Simulation summary

| formula | symmetry | system | theory | remark | adsorption energy per H atom (against ½ H2, negative if bound, without zero-point energy) [eV] |
|---|---|---|---|---|---|
| molybdenum (Mo) | #229 | free-standing (111) slab, 1.18 nm thick,, 13-atomic-layer slab, ordered H adsorption on the top side at a coverage of 5.8 × 10¹⁴ atoms/cm² | RPBE on rescaled r2SCAN geometries | not checked against measurements | -0.48 |